Crystal, Space group, Case, Functional, Remark, Result
tBuCOOH adsorbed on α-cristobalite SiO2(101) with 2.4 OSiMe3 and 2.4 OH per nm², -, "coverage 0.61 per nm², intact", ωB97M-V//r2SCAN+rVV10, "not checked against measurements; one of several forms of this termination; at best metastable, as a reacted form is lower in r2SCAN+rVV10", Ead (negative values indicate attraction to the surface) -0.75 eV
"SiBrCH3/MoSi2(10-11) (hexagonal phase, Si termination)", -, -, RPBE//rev-vdW-DF2, "the same calculation in rev-vdW-DF2 missed its lab check; some starts fell apart, so it may be short-lived", "formation energy referenced to gas-phase CH4, SiH4, HBr and H2 -0.70 eV"
bare W(110), -, "reaction [C2H3O2]* + Hf(MeCp)2Me(OMe) → Me* + [C2H3O2]Hf(MeCp)2(OMe)* (Hf(MeCp)2Me(OMe) = methoxo(methyl)bis(methylcyclopentadienyl)hafnium) at a full inhibitor layer of acetic acid (bound by AcOH → C2H3O2* + ½ H2; 7.4 per nm²), 1.48 nm² cell, gas at 10 Pa", transition-state theory on rev-vdW-DF2//r2SCAN+rVV10, "not checked against measurements; from a constrained structure, not a true saddle; its electronic state is in doubt; with estimated vibrations", "log k (base 10, k in s⁻¹) for the surface reaction from the adsorbed state at 250 °C -58.1"
"loss of one H atom from adsorbed CH3CH2C to the Ir(211) surface, leaving CH3CHC* and H*", -, -, optB88-vdW//rev-vdW-DF2, the same calculation in rev-vdW-DF2 missed its lab check, activation energy from the adsorbed reactant 0.56 eV
gaseous IrF2Cl, -, name: chlorodifluoroiridium, ωB97X-D3(BJ), -, Hirshfeld charge on Ir 0.47 e; Hirshfeld charge on each F atom -0.19 e; Hirshfeld charge on Cl -0.08 e; net Hirshfeld spin population at the Ir site 1.49; unpaired spin population on each fluorine from Hirshfeld analysis 0.20; net Hirshfeld spin population at the Cl site 0.11
zinc-blende AlSb, -, "tin-on-aluminum substitution (Sn(Al)), μi = μi(pure element) for every species", HSE, a lower state may be missing; not checked against measurements, formation energy with the Fermi level at midgap 1.00 eV; most stable charge state with the Fermi level at midgap 1 e; energy of formation for net charge +1 with the electron chemical potential at the VBM 0.12 eV; energy of formation for net charge 0 with the electron chemical potential at the VBM 1.59 eV; energy of formation for net charge -1 with the electron chemical potential at the VBM 3.16 eV
the reaction CHCHCHCHCO* → CCHCHCHCO* + H* on Co(0001), -, -, r2SCAN+rVV10//rev-vdW-DF2, the same calculation in rev-vdW-DF2 missed its lab check, activation energy from the adsorbed reactant 0.56 eV
P6_3mc GaN with a substitutional Mg_Ga concentration of 6.1×10²⁰ cm⁻³ (1.39% of Ga sites), -, "neutral dopants in a periodic supercell, undoped r2SCAN lattice parameters, without SOC", TASK on r2SCAN geometries, not checked against measurements, Fermi energy below the valence band edge for jellium doping of the pure host to the same hole density 0.105 eV
gas-phase reaction Hf(CH3O)(MeCp)2(CH3) + C6H5OH → Hf(OC6H5)(MeCp)2(CH3) + CH3OH, -, "second reactant: a molecular model of a phenolic hydroxyl; surface modeled: an oxidised carbon mask, or a resist", transition-state theory with Eckart tunneling on PW6B95-D3(BJ)//ωB97X-D3(BJ), "not checked against measurements; overstated, as the saddle lies below the reactants", decadic logarithm of the reaction rate constant in cm³ per molecule per second at 100 °C in the high-pressure limit -16.5; decadic logarithm of the reaction rate constant in cm³ per molecule per second at 200 °C in the high-pressure limit -16.6; decadic logarithm of the reaction rate constant in cm³ per molecule per second at 300 °C in the high-pressure limit -16.7; decadic logarithm of the reaction rate constant in cm³ per molecule per second at 400 °C in the high-pressure limit -16.7
WAlB MAB phase, -, -, RPBE + Boltzmann transport, the same calculation in r2SCAN missed its lab check, "phonon-limited electrical resistivity along a at 295 K 13.2 μΩ cm; b-axis phonon-limited resistivity at 295 K 59.6 μΩ cm; electrical resistivity due to phonon scattering at 295 K, current along c 22.3 μΩ cm; phonon-limited electrical resistivity at 295 K, averaged over directions 21.8 μΩ cm"
hydroxylated bixbyite In2O3(111) surface with 3.4 bridging OH/nm², -, "band of the bend of OH bonded to Hf and In (the lower in wavenumber of 2 such; one mode per cell) at the reacting site after the step O-H* + HfCl4 → O-HfCl3* + HCl, slab model with a cell area of 1.8 nm²", r2SCAN+rVV10, not checked against measurements; the product may have lower forms, out-of-plane IR intensity per cell 0.1 km/mol
reactant complex of the gas-phase abstraction Ni(tmeda)Cl2 + SiH3 → Ni(tmeda)Cl + SiH3Cl, -, doublet; tmeda: tetramethylethylenediamine, PBE0-D3(BJ)//ωB97X-D3(BJ), not checked against measurements, relative enthalpy ΔH at 298 K (isolated reactants taken as zero) -110.2 kJ mol⁻¹
InGaZnO4, P2/m, "Sn on Ga's site next to a vacancy of Zn, Ga and Zn ordered in rows, charge 0, spin 1/2, about C1 symmetry, nucleus: O with 3 In at 2.20 to 2.22 Å, with the most spin", DD-PBE0 on HSE06 geometries, this charge is never the stable one, isotropic hyperfine parameter a for ¹⁷O -49.3 MHz; uniaxial hyperfine constant b of the oxygen-17 nucleus (A∥ = a + 2b) -124 MHz; ¹⁷O NQCC -13.9 MHz; N↑ − N↓ in the atom's Voronoi cell 0.847 electrons
"amorphous multicomponent oxide with In, Ga and Zn cations in a mole ratio of 1:1:2", -, "Ga atom (bonded to 5 O; 3.73 Å from the defect) at interstitial H (charge +1; as a hydroxyl; nearest metals Zn at 2.2 Å, Zn at 2.5 Å, Zn at 2.5 Å, In at 2.7 Å and Zn at 3.1 Å)", LAK on r2SCAN geometries, "such values missed their lab check; a learned potential made the glass; the sign means little, as η is near 1", ⁷¹Ga quadrupole coupling constant (C_Q) -18.7 MHz
beta-Ga2O3, "C2/m, #12", "vacant gallium site (Va(Ga)), Ga site with 4 O ligands, mean bond length 1.84 Å, net spin moment 1 μB when the charge is -2 and 0 μB when it is -3, metastable geometry at charge -2", HSE06 + one-dimensional multiphonon theory, "one charge is never the lowest (negative U); the carrier changes its orbital on the way; other routes probably dominate; such values missed their lab check badly, and real capture can be far faster", "direct multiphonon electron capture cross-section at 300 K, charge state -2 1.3e-24 cm²; direct multiphonon electron capture cross-section at 450 K, charge state -2 7e-24 cm²; electron capture coefficient Cn at 300 K by direct multiphonon capture, initial charge state -2 3e-17 cm³/s"
"loss of one H atom from adsorbed CoH(PF3)3 to the Co/Si-terminated CoSi(100) surface, leaving Co(PF3)3* and H*", -, -, harmonic transition-state theory on RPBE//rev-vdW-DF2, -, "log10(k1/s⁻¹), forward step, T = 200 °C 9.8; log10(k1/s⁻¹), forward step, T = 300 °C 10.4; log10(k1/s⁻¹), forward step, T = 400 °C 10.8; log10 of the reverse rate constant in s⁻¹ at 300 °C, per site at unit coverages 12.0"